Computed values

At the WC level, CoFeP4 in P2/m shows a density of states within about 0.4 eV of the Fermi energy of 0.346 states/eV per atom, a spin polarisation in the vicinity of the Fermi level of 13.31 % and a maximum local spin moment of 0.178 μ_B.